tetragonal AgLiIn₂Te₄ in I4̄, tetragonal
functional: PET-OMat-S+D3(BJ) (machine-learned potential)
Hill-averaged shear modulus G_H: 10.34 GPa
E_Hill: 28.06 GPa
elastic stiffness coefficient c11: 39.97 GPa
elastic stiffness coefficient c12: 28.67 GPa
elastic stiffness coefficient c13: 29.05 GPa
elastic stiffness coefficient c33: 41.61 GPa

monoclinic CaCdCu₄O₆ in P2₁/m, monoclinic
functional: r2SCAN
remark: doubtful: the k-mesh, or the interpolation on it, may be too coarse
Hill-averaged shear modulus G_H: 34.28 GPa
E_Hill: 90.25 GPa

Cu4Sn in R-3m
functional: PET-OMat-S (machine-learned potential)
Hill-averaged shear modulus G_H: 8.62 GPa
E_Hill: 25.10 GPa
elastic stiffness coefficient c11: 103.1 GPa
elastic stiffness coefficient c12: 99.92 GPa
elastic stiffness coefficient c13: 71.73 GPa
elastic stiffness coefficient c33: 150.1 GPa

rhombohedral InGa₅B₂Sb₈ in R3m, rhombohedral
functional: PET-OMat-S (machine-learned potential)
Hill-averaged shear modulus G_H: 26.91 GPa
E_Hill: 68.41 GPa
elastic stiffness coefficient c11: 83.93 GPa
elastic stiffness coefficient c12: 30.81 GPa
elastic stiffness coefficient c13: 28.19 GPa
elastic stiffness coefficient c33: 107.7 GPa